When ReCoSr₂O₆ [No. 14] is calculated with r2SCAN+U, the mean Co spin magnetic moment including the spin polarization it induces is 3 Bohr magnetons and the mean Re spin magnetic moment including the spin polarization it induces is 1 Bohr magnetons.
We ran DFT (r2SCAN) on NiCu$_{3}$ [R$\bar{3}$m, rhombohedral] and found that its mean Ni spin magnetic moment including the spin polarization it induces is 0.25 Bohr magnetons.
We ran DFT (r2SCAN) on cubic GdAlO$_{3}$ and found that its mean Gd spin magnetic moment including the spin polarization it induces is 7 Bohr magnetons.
When NiCoLa₂C [No. 123] is calculated with DFT (r2SCAN) (remark: With all its spins parallel, the crystal lies 55 meV per spin above this order in r2SCAN, which is far less than in the model. So its spins don't follow the model, and none of these values can be relied on), the mean Co spin magnetic moment including the spin polarization it induces is 0.62 Bohr magnetons.
When Sr$_{3}$Rh$_{2}$O$_{7}$ [I4/mmm, tetragonal] is calculated with DFT (r2SCAN), the mean Rh spin magnetic moment including the spin polarization it induces is 1.08 Bohr magnetons.
When Cs2MnF5 [P4/mmm] is calculated with r2SCAN+U, the mean Mn spin magnetic moment including the spin polarization it induces is 4 Bohr magnetons.
When AlCrNbO$_{6}$ [P4$_{2}$nm, tetragonal] is calculated with r2SCAN+U, the mean Cr spin magnetic moment including the spin polarization it induces is 2 Bohr magnetons.
When Ba$_{3}$ZrV$_{2}$O$_{9}$ [C2, monoclinic] is calculated with r2SCAN+U, the mean V spin magnetic moment including the spin polarization it induces is 1 Bohr magnetons.
When Cu3B7O13Br [F-43c] is calculated with r2SCAN+U, the mean Cu spin magnetic moment including the spin polarization it induces is 1 Bohr magnetons.
We ran DFT (r2SCAN) on BaRuF$_{6}$ [P$\bar{1}$, triclinic] and found that its mean Ru spin magnetic moment including the spin polarization it induces is 2 Bohr magnetons.
We ran r2SCAN+U on InAlVF$_{6}$ [P312, trigonal] and found that its mean V spin magnetic moment including the spin polarization it induces is 3 Bohr magnetons.
We ran r2SCAN+rVV10 on C$_{26}$H$_{24}$CoN$_{10}$O$_{4}$S$_{4}$ [P$\bar{1}$, triclinic] and found that its mean Co spin magnetic moment including the spin polarization it induces is 3 Bohr magnetons.
We ran DFT (r2SCAN) on Zn4MnSe5 [Cm] and found that its mean Mn spin magnetic moment including the spin polarization it induces is 4.94 Bohr magnetons.
We ran DFT (r2SCAN) on NaGd2CuS4 [Cmcm] and found that its mean Gd spin magnetic moment including the spin polarization it induces is 7 Bohr magnetons.
We ran r2SCAN+U on NaEuCoH$_{6}$ [F$\bar{4}$3m, cubic] and found that its mean Eu spin magnetic moment including the spin polarization it induces is 7 Bohr magnetons.
When KCuFeS$_{2}$ [I$\bar{4}$m2, tetragonal] is calculated with DFT (r2SCAN), the mean Fe spin magnetic moment including the spin polarization it induces is 4 Bohr magnetons.
When FePdAl$_{2}$ [P4/mmm, tetragonal] is calculated with DFT (r2SCAN), the mean Fe spin magnetic moment including the spin polarization it induces is 1.07 Bohr magnetons.
We ran r2SCAN+U on Ra$_{3}$EuNb$_{2}$O$_{9}$ [P$\bar{3}$m1, trigonal] and found that its mean Eu spin magnetic moment including the spin polarization it induces is 6.99 Bohr magnetons.
We ran DFT (r2SCAN) on Tb$_{3}$FeGaS$_{7}$ [P6$_{3}$, hexagonal] and found that its mean Fe spin magnetic moment including the spin polarization it induces is 3.88 Bohr magnetons.
When Cs2NaNiCl6 [P-3m1] is calculated with DFT (r2SCAN), the mean Ni spin magnetic moment including the spin polarization it induces is 1 Bohr magnetons.
We ran DFT (r2SCAN) on Ti$_{2}$PtCuGa$_{2}$ [P$\bar{6}$m2, hexagonal] and found that its mean Ti spin magnetic moment including the spin polarization it induces is 0.84 Bohr magnetons.
We ran DFT (r2SCAN) on Ca2MnSb2 [Cmc21] and found that its mean Mn spin magnetic moment including the spin polarization it induces is 4.8 Bohr magnetons.
When CrF$_{2}$ [P2$_{1}$/c, monoclinic] is calculated with r2SCAN+U, the mean Cr spin magnetic moment including the spin polarization it induces is 4 Bohr magnetons.
We ran DFT (r2SCAN) on Cs2NaCu2Cl6 [C2/m] and found that its mean Cu spin magnetic moment including the spin polarization it induces is 0.50 Bohr magnetons.
We ran DFT (r2SCAN) on Rb$_{2}$K$_{2}$RhO$_{4}$ [C2/m, monoclinic] and found that its mean Rh spin magnetic moment including the spin polarization it induces is 3 Bohr magnetons.
We ran r2SCAN+U on Na$_{4}$LiVCl$_{8}$ [Cmmm, orthorhombic] and found that its mean V spin magnetic moment including the spin polarization it induces is 2 Bohr magnetons.
When VCoRu2 [P4/mmm] is calculated with DFT (r2SCAN), the mean Co spin magnetic moment including the spin polarization it induces is 1.09 Bohr magnetons.
We ran DFT (r2SCAN) on Sr$_{2}$GaTiO$_{6}$ [Fm$\bar{3}$m, cubic] and found that its mean O spin magnetic moment including the spin polarization it induces is 0.16 Bohr magnetons.
When Hf$_{3}$FeC [Cmcm, orthorhombic] is calculated with DFT (r2SCAN), the mean Fe spin magnetic moment including the spin polarization it induces is 1.89 Bohr magnetons.
We ran DFT (r2SCAN) on SrFeRhP2 [I-4m2] (remark: With all its spins parallel, the crystal lies 82 meV per spin above this order in r2SCAN, which is far less than in the model. So its spins don't follow the model, and none of these values can be relied on) and found that its mean Fe spin magnetic moment including the spin polarization it induces is 2.09 Bohr magnetons.
We ran DFT (r2SCAN) on CrPa2O7 [R-3m] and found that its mean Cr spin magnetic moment including the spin polarization it induces is 2 Bohr magnetons.
We ran DFT (r2SCAN) on RbBaCrH$_{6}$ [F$\bar{4}$3m, cubic] and found that its mean Cr spin magnetic moment including the spin polarization it induces is 3 Bohr magnetons.